Formula  Symmetry  Case  Functional  Remark  Result
Sn⁻ formation from gaseous Sn(NH₂) by electron attachment with loss of neutral NH₂  -  -  ωB97M-V//ωB97X-D3(BJ)  not checked against measurements  thermochemical onset at 0 K 1.91 eV
4H-SiC  P63mc  Ir on Si's site, on the hexagonal site of Si, net spin 0 μB at charge +1 and 1 μB at charge 0  DFT-HSE06  such energies were too low in their lab check  vertical luminescence energy for conduction-band electron capture, initial defect charge +1 1.07 eV; vertical optical transition energy for electron ionization at q = 0 1.67 eV; vertical PL energy, valence band hole captured by the defect at q = 0 1.47 eV; vertical photoionization energy for hole emission from charge state +1 2.07 eV